Simulation summary

GGA-PBE predicts that tetragonal MgCdSi2As4 [I-4, #82] has a calculated band gap of 1.2 eV.
HSE06@PBE predicts that a (11-20) slab of wurtzite aluminium phosphide [P63mc, #186] (9.7 Å thin film) has a calculated band gap of 2.6 eV. Measurements on bulk AlP (F-43m) find a band gap of 2.45 eV (300 K).
PBEsol+D3(BJ) gives a (11-20) slab of rhombohedral AgTlSe2 [R3m, #160] (8.7 Å thin film) (remark: doubtful: the gap is so narrow that the bands may be crossed or inverted) a calculated band gap of 0.1 eV. When bulk AgTlSe2 (phase not stated) is measured, the band gap is 0.7 eV.
HSE06@PBE predicts that a two-dimensional structure of orthorhombic SnGeSeTe [Pmc21, #26] (1-layer-thick film) has a calculated band gap of 1.2 eV.
HSE06@PBE predicts that a (11-20) slab of rhombohedral CdHgS2 [R3m, #160] (4.1 Å thin film) has a calculated band gap of 2.5 eV.
HSE gives cubic SrSnO3 [Pm-3m] a calculated band gap of 2.5 eV. When SrSnO3 (perovskite, Pnma) is measured, the optical gap is 4.06 eV.
DFT-LDA predicts that a (11-20) slab of rhombohedral CaHfNP [R3m, #160] (5.3 Å thin film) has a calculated band gap of 1.2 eV.
r²SCAN predicts that a (010) slab of M'-lutetium tantalate (10.8 Å thin film) has a calculated band gap of 4.6 eV.